First-principles data

| crystal | case | functional | remark | result |
|---|---|---|---|---|
| gas-phase dissociative electron attachment e⁻ + InCl2(OEt) → InCl2⁻ + OEt | - | PBE0-D3(BJ)//ωB97X-D3(BJ) | not checked against measurements; a structure keeps a stray imaginary mode | thermodynamic threshold energy at 0 K -0.54 eV |
| Zr at the (10-12)[1-210] symmetric tilt grain boundary in hcp Ru | one solute atom per 0.69 nm² | DFT (PBEsol) | only its sign in r2SCAN was checked against measurements | Rice-Wang embrittlement energy per solute atom, signed negative for embrittlers and positive for cohesion enhancers, solute at its lowest-energy site on either fracture surface -0.66 eV |
| non-crystalline HfO₂ with 6.7 surface OH groups per square nanometer | tetrakis(dimethylamido)hafnium adsorbed on a full inhibitor layer of ethanethiol (bound by EtSH + OH* → C2H5S* + H2O; 3.3 per nm²), less one molecule per cell,, lateral cell area 1.19 nm², under 10 Pa of gas | transition-state theory on r2SCAN+rVV10 | not checked against measurements; one patch of a glass that a learned potential made; with estimated vibrations | log10 of the equilibrium fractional coverage by the intact molecule at 250 °C, ignoring reactions -4.0 |
| a-Si₃N₄ with 4.3 NH₂/nm² and 4.3 NH/nm² | tetraisopropoxohafnium adsorbed, A = 2.33 nm² per cell | r2SCAN+rVV10 | one patch of a glass that a learned potential made; the slab has a lower form | change in the cell's dipole moment on adsorption (positive if its positive end points outward) 0.08 e Å; shift in the adsorption energy due to zero-point vibrations 0.11 eV; ΔS_ads (harmonic, 250 °C, 1 bar) -299 J/(mol K) |
| aqueous cleavage of the Hf-N bond of Hf(NH2)3-NHHf(NH2)3 (a cluster model of a nitrogen-rich nitride of Hf) by HF | microsolvated by 3 extra waters, 1 mol/L etchant, metal binds the entering ligand first | r2SCAN-D4/SMD//B3LYP-D4 | this method missed its lab check; the metal has fewer neighbors than in many solids, so may react far more easily than its film; the metal may hold too few waters; ωB97M-V's barriers on metals are below measured ones; forms with a further bridge, which can be much lower, were left out | Δ‡G at 25 °C (greatest increase from the reactants or any preceding local minimum, counting those off the path) 40.6 kJ mol⁻¹; log10 of the Eyring rate constant per bond (s⁻¹) at 25 °C and 1 M etchant 5.7 |
| surface reaction CH₂CHCCH(ads) + O(ads) → CHCHCCH(ads) + OH(ads) on Rh(211) | - | RPBE//rev-vdW-DF2 | not checked against measurements | energy of reaction with all species adsorbed separately -0.07 eV |
| methylated amorphous SiO₂ with 2.8 Si-CH₃/nm² and 1.4 OH/nm² (model of SiOCH) | reaction O-H* + Si(nBu)(OH)3 → O-Si(nBu)(OH)2* + H2O (Si(nBu)(OH)3 = butyltrihydroxysilane), lateral cell area 1.45 nm², under 10 Pa of gas | transition-state theory on optB88-vdW//r2SCAN+rVV10 | r2SCAN+rVV10 missed its lab check on sticking probabilities; one patch of a glass that a learned potential made; the slab may have a lower form; with estimated vibrations | log10(r_net / s⁻¹) per site at 150 °C, competing reactions neglected -4.8; log10(r_net / s⁻¹) per site at 250 °C, competing reactions neglected -4.4; log10(r_net / s⁻¹) per site at 350 °C, competing reactions neglected -4.2; log10(r_net / s⁻¹) per site at 450 °C, competing reactions neglected -4.1 |
| antipolar Pbca phase of Hf₀.₅Zr₀.₅O₂ with Gd substituted on 6.25% of the cation sites and 1.56% of the O sites vacant for charge compensation | epitaxially strained to the (001) plane of the polar phase at +3% biaxial strain, in its own lowest-energy orientation, single Hf₁₅Zr₁₅Gd₂O₆₃ SQS | DFT (PBEsol) | not checked against measurements | energy relative to the polar o-phase (Pca2_1) film -23.3 meV per formula unit |
| amorphous In-Ga-O with In:Ga = 3:1 | O atom (bonded to 2 In and 1 Ga; to 3 In and 1 Ga without the defect; 2.05 Å from the defect) at an O vacancy (charge 0; the missing O was bonded to 4 In; nearest metals In at 1.9 Å, In at 2.1 Å, In at 2.3 Å, In at 3.0 Å and Ga at 3.2 Å) | LAK on r2SCAN geometries | such values missed their lab check; a learned potential made the glass; it may ionize in a larger cell | oxygen-17 quadrupolar coupling C_Q 2.93 MHz |
| non-crystalline In–Ga–Zn oxide with [In]:[Ga]:[Zn] = 2:1:1 | O atom (of a hydroxyl; neighbours Zn at 2.01 Å (which has 4 O), In at 2.22 Å (6 O), In at 2.37 Å (7 O); H at 0.967 Å; 0.97 Å from the defect) at interstitial H (charge +1; as a hydroxyl; nearest metals Zn at 2.3 Å, In at 2.6 Å, In at 2.7 Å, In at 2.9 Å and In at 2.9 Å) | DFT (r2SCAN) | not checked against measurements; a learned potential made the glass; without the cell's charged background, about 0.2 eV higher per unit of positive charge; with the core hole its sign may differ | initial-state contribution to the O 1s binding energy shift from the average over O atoms in the defect-free film 1.03 eV; ΔE_B(O 1s, initial state) with respect to the same site in the defect-free cell 1.76 eV |
| gas-phase reaction MoOI2 → MoI2 + O | - | RPBE//PBE0-D3(BJ) | not checked against measurements | reaction enthalpy Δ_rH at T = 298 K 667.1 kJ mol⁻¹ |
| InGaZnO₄ in the amorphous state | In atom (with a share of the trapped electrons; neighbours O at 2.13, 2.16 and 2.18 Å; nearest metal In at 2.80 Å; 3.43 Å from the defect) at interstitial H (charge -1; as a hydroxyl; nearest metals Zn at 2.2 Å, Ga at 2.4 Å, Ga at 2.6 Å, In at 2.7 Å and Ga at 3.1 Å) | DFT (r2SCAN) | a learned potential made the glass; the structure isn't a minimum in HSE06; metals trap two of the electrons, and in HSE06 such forms are almost never as stable as charge +1; includes a lasting rearrangement of the glass | increase in s-electron count within the atomic sphere relative to the same atom without the defect 0.13 |
| pristine TiN(100) | reaction HfI4 → HfI3* + I*, A = 1.16 nm² per cell | r2SCAN+rVV10 | - | Bader charge of the reacting Ti atom at the transition state 1.72 e; Bader charge of the reacting Hf atom at the transition state 1.77 e; Bader charge of the reacting I atom at the transition state -0.64 e |
| gas-phase DEA channel W(C₆H₆)(CO)₃ + e⁻ → W(CO)₃⁻ + C₆H₆ | - | ωB97M-V//ωB97X-D3(BJ) | not checked against measurements | thermodynamic threshold energy at 0 K 1.75 eV |
| an isolated pair of neutral N and Ti atoms | lowest electronic state found | scalar-relativistic r2SCAN | - | energy gap between the two lowest electronic configurations found at 0.6 Å 0.85 eV; energy gap between the two lowest electronic configurations found at 0.7 Å 0.08 eV; energy gap between the two lowest electronic configurations found at 0.8 Å 0.05 eV; energy gap between the two lowest electronic configurations found at 0.9 Å 0.30 eV; energy gap between the two lowest electronic configurations found at 1 Å 0.66 eV; energy gap between the two lowest electronic configurations found at 1.1 Å 0.87 eV |
| the reaction cyclo[CH2CH2CHCHCH]* → CpH* + H* on Si-terminated HfSi(210) (axes b < c < a) | - | optB88-vdW//rev-vdW-DF2 | not checked against measurements | energy of reaction with all species adsorbed separately 0.05 eV |